Calculated properties

Q: What does TM give for a Cl atom occupying a C lattice site (Cl_C) (site 1 of 4) in ordered Hf2.5Zr0.5C2N (space group P3m1, #156) (1 in 16)?
A: The average DOS within approximately ±0.4 eV of the Fermi level is 0.197 states/eV per atom.

Q: What does BEEF-vdW give for a (110) film of TiVCoAl (about 8 Å thick)?
A: The largest atomic spin magnetic moment is 2.120 Bohr magnetons.

Task: estimate the HSE06 result for a neutral Na vacancy (V_Na) (site 2 of 2) in Na2LaYSe4 (space group P2/m, #10) (32-atom cell).
Answer: theoretical widest gap in the density of states around E_F 2.774 eV and theoretical HOMO-LUMO energy gap ΔE_HL 0.000 eV

Task: estimate the r2SCAN+rVV10 result for a Mn atom occupying a Ru lattice site (Mn_Ru) in Ba2LaRuO6 (space group P-1, #2) (1 in 4) (remark: not the ground state).
Answer: net spin magnetic moment per cell 11 Bohr magnetons and largest atomic spin magnetic moment 2.697 Bohr magnetons

Q: What does r2SCAN+D3(BJ) give for the (110) surface of tetragonal GeP (space group I4mm) (10.0 Å film)?
A: The electron work function is 4.31 eV.

Q: What does r2SCAN give for a Si atom occupying an As lattice site (Si_As) in Ga6N2P3As (space group P3m1, #156) (1 in 4)?
A: The energy of substitution is 1.15 eV.

Q: What does HISS give for BaZrGeO5 (space group C2/c, #15)?
A: The theoretical widest gap in the density of states around E_F is 6.282 eV and the theoretical HOMO-LUMO energy gap ΔE_HL is 6.282 eV.

Q: What does LDA give for ordered ScZrSe2.5S0.5 (space group Pm, #6)?
A: The average DOS within approximately ±0.4 eV of the Fermi level is 0.320 states/eV per atom.

Task: estimate the MS1 result for a (110)-oriented Ti2NbIn surface (space group P4/mmm, #123) (4.7 Å film).
Answer: electron work function 4.41 eV

Task: estimate the LDA result for Pt12Ni3Cu (space group P4/mmm, #123).
Answer: average DOS within approximately ±0.4 eV of the Fermi level 1.398 states/eV per atom, spin polarisation near the Fermi level -15.24 % and largest atomic spin magnetic moment 0.544 Bohr magnetons

Q: What does PBEsol give for Zn3Se2Te (space group P31m, #157)?
A: The harmonic mean of the directional hole effective masses is 0.232 m_e.

Q: What does SevenNet-l3i5 (machine-learned potential) give for a (110)-oriented CsZnBr3 surface (space group C2/m, #12) (7.7 Å film)?
A: The surface energy per unit area is 0.05 J m-2.

Task: estimate the HSE06 result for AgBiSF2 (space group Cmcm, #63).
Answer: a 3.855 Å, cell parameter along the b axis 14.55 Å, cell parameter along the c axis 7.235 Å, ρ 6.333 g/cc, mean nearest-neighbor separation 2.339 Å and shortest interatomic distance d_min 2.328 Å

Q: What does HSE06 give for a neutral O vacancy (V_O) (site 1 of 2) in ScAuOSe (space group P21, #4) (32-atom cell)?
A: The theoretical HOMO-LUMO energy gap ΔE_HL is 1.163 eV.

Q: What does r2SCAN+rVV10 give for a (001)-oriented PtNiZn3 surface (space group C2/c, #15) (6.4 Å film)?
A: The average DOS within approximately ±0.2 eV of the Fermi level is 0.459 states/eV per atom.

Task: estimate the PBEsol result for a neutral Cu vacancy (V_Cu) (next to 4 Cu and 8 Pt) in Pt4Cu3Sn (space group I4/mmm, #139) (32-atom cell).
Answer: average DOS within approximately ±0.4 eV of the Fermi level 0.424 states/eV per atom

Task: estimate the r2SCAN result for Hf2Mn3Ge (space group P63/mmc, #194) (remark: doubtful).
Answer: minimum optical phonon frequency ω_min at the Γ point (imaginary modes negative) 82.85 1/cm

Q: What does r2SCAN give for Y3Rh2AgIn3 (space group P-62m, #189)?
A: The average DOS within approximately ±0.4 eV of the Fermi level is 0.566 states/eV per atom.

Task: estimate the HSE06 result for neutral Ni on the Cu site (Ni_Cu) (next to 6 Cu and 6 Ni) in Ni2Cu7 (space group P-31m, #162) (27-atom cell).
Answer: average DOS within approximately ±0.4 eV of the Fermi level 0.344 states/eV per atom

Task: estimate the PBEsol result for a (100)-oriented Cs2GeF2Cl4 surface (space group I4/mmm, #139) (3.5 Å film).
Answer: theoretical band gap 3.48 eV

Q: What does r2SCAN give for a (11-20)-oriented CsPbBiCl6 surface (space group P312, #149) (3.7 Å film)?
A: The surface energy per unit area is 0.19 J m-2.

Q: What does EV93 give for a Bi atom occupying a Se lattice site (Bi_Se) in YSeF (yttrium selenide fluoride) (space group P63/mmc, #194) (1 in 18)?
A: The theoretical widest gap in the density of states around E_F is 1.056 eV and the theoretical HOMO-LUMO energy gap ΔE_HL is 0.000 eV.

Task: estimate the optB86b-vdW result for MnRe5Cd2Ge4 (space group Cmmm, #65) (remark: not the ground state).
Answer: average DOS within approximately ±0.4 eV of the Fermi level 0.650 states/eV per atom, spin polarisation near the Fermi level -11.49 % and largest atomic spin magnetic moment 2.990 Bohr magnetons

Task: estimate the r2SCAN result for a neutral Y vacancy in Ca5Mg4Y (space group P4/mmm) (40-atom cell).
Answer: average outward displacement of the defect's nearest neighbors -0.060 Å and greatest distance moved by any host atom 0.610 Å